DFT results

Formula; Space group; System; Theory; Remark; Result
α-quartz silicon dioxide; No. 154; complex formed by substitutional nitrogen on the oxygen site and the lithium interstitial, spin magnetic moments of 1 and 0 μB in charge states -1 and -2, respectively, metastable in charge state -1; HSE; "one charge is never the lowest (negative U); the pair isn't bound at some charges; such energies were too low in their lab check"; "vertical photoionisation energy for electron release from charge state -2 3.27 eV; vertical luminescence energy for valence-band hole capture, initial defect charge -2 4.55 eV"
hexagonal La2O3; P-3m1; N on O's site, net spin 1 μB at charge +6 and 0 μB at charge +5, in a metastable form at charge +5; r²SCAN; "it has rearranged away from the named sites; one charge is never the lowest (negative U); an unsure charge correction; one charge would lose its carrier to a band; the host also self-traps holes; such energies were too low in their lab check"; vertical valence-band-to-defect transition energy, initial charge +6 1.34 eV
β-gallium(III) oxide; -; complex formed by substitutional nitrogen on the oxygen site and a gallium-site vacancy, CN(Ga site) = 4 O at 1.84 Å on average, CN(O site) = 3 Ga at 1.87 Å on average, total moment 2 μ_B in the 0 charge state and 1 μ_B in the -1 charge state; r²SCAN; "one charge is never the lowest (negative U); such energies were too low in their lab check"; vertical photoionisation energy for electron release from charge state -1 2.37 eV
c-indium(III) oxide; -; substitutional nitrogen on the oxygen site, overall spin moment 1 μB when the defect charge is +2, 0 μB when it is +1; DD-r²SCAN; "one charge is never the lowest (negative U); such values missed their lab check"; vertical photoionisation energy for electron release from charge state +1 2.75 eV
cubic yttria; No. 206; substitutional tin on the yttrium site, Y sublattice position coordinated by 6 O atoms, mean separation 2.28 Å, total spin magnetization 0 μB (charge state +1), 1 μB (charge state 0); HISS; "one charge is never the lowest (negative U); such values missed their lab check"; vertical photoionisation energy for electron release from charge state 0 2.83 eV